DFT results

At the r2SCAN level, the Gd-Ni-In compound GdNiIn in P-62m shows a ρ of 8.98 g/cc, a ΔE vs. competing phases of -2 meV/atom, a cohesive energy of the solid of 4.20 eV atom⁻¹ and a D(EF) of 0.61 per eV per atom.